First-principles data

formula & symmetry & case & method & remark & result \\
\hline
MgP₄O₈ & P1̄, #2 & - & r²SCAN+D3(BJ)-ATM & doubtful & directionally averaged hole effective mass (harmonic mean) 1.846 m_e \\
BiRb₂CsF₆ & R3, #146 & - & PBEsol & - & low-frequency dielectric constant 7.0 \\
Ti4MoWAl6 & C2/m & +0.8% uniaxial strain along [010] & PET-OMat-S (machine-learned potential) & without LO-TO splitting & ω_max(Γ) 349 1/cm \\
ZnBa & Cmcm, #63 & - & PBEsol & - & electronic DOS in a window of about ±0.4 eV centered on the Fermi energy 0.914 states/eV per atom; unscreened plasma energy averaged over polarisation directions 2.743 eV; directionally averaged resistivity–mean free path product 25.05 10⁻¹⁶ Ω m²; energy relative to the CsCl-type phase -15.16 meV atom⁻¹ \\
Lu₄Ba₃O₉ & R32, #155 & - & SevenNet-l3i5 (machine-learned potential) & - & formation enthalpy -3.27 eV per atom \\
potassium gallium hydride & F4̄3m, #216 & - & GAM & without LO-TO splitting & ω_max(Γ) 1766 1/cm \\
Ga5N4P & Imm2 & - & HSE06 & without LO-TO splitting & ω_max(Γ) 683 1/cm \\
AuPt₂Y₂ & Immm, #71 & - & r2SCAN & - & unscreened plasma energy averaged over polarisation directions 3.805 eV; directionally averaged resistivity–mean free path product 20.99 10⁻¹⁶ Ω m² \\